Dy3NiAlS7 (P63) by r2SCAN -> d<sub>NN</sub>(Al–S) 2.23 Å, d<sub>NN</sub>(Ni–S) 2.42 Å, d<sub>NN</sub>(Dy–S) 2.74 Å
K<sub>3</sub>LiSe<sub>2</sub> (Ibam) by r2SCAN+rVV10 -> d<sub>NN</sub>(Li–Se) 2.70 Å, d<sub>NN</sub>(K–Se) 3.18 Å
NaTaO<sub>2</sub> (P6<sub>3</sub>/mmc) by r2SCAN -> d<sub>NN</sub>(Ta–O) 2.15 Å, d<sub>NN</sub>(Na–O) 2.32 Å
La<sub>5</sub>PdIn<sub>2</sub> (Pbam) by r2SCAN -> d<sub>NN</sub>(La–Pd) 2.92 Å, d<sub>NN</sub>(La–In) 3.36 Å
Ga<sub>3</sub>PSe<sub>3</sub> (Pmn2<sub>1</sub>) by r2SCAN -> d<sub>NN</sub>(Ga–Se) 2.34 Å, d<sub>NN</sub>(Ga–P) 2.36 Å
CaMgHgPb (F-43m) by r2SCAN -> d<sub>NN</sub>(Ca–Hg) 3.21 Å, d<sub>NN</sub>(Ca–Pb) 3.21 Å, d<sub>NN</sub>(Mg–Hg) 3.21 Å
SrRh<sub>2</sub>Al<sub>5</sub> (Immm) by r2SCAN -> d<sub>NN</sub>(Rh–Al) 2.36 Å, d<sub>NN</sub>(Sr–Rh) 3.36 Å
Cs<sub>2</sub>DyPu<sub>2</sub>S<sub>6</sub> (C2/m) by r2SCAN+rVV10 -> d<sub>NN</sub>(Dy–S) 2.74 Å, d<sub>NN</sub>(Pu–S) 2.74 Å, d<sub>NN</sub>(Cs–S) 3.50 Å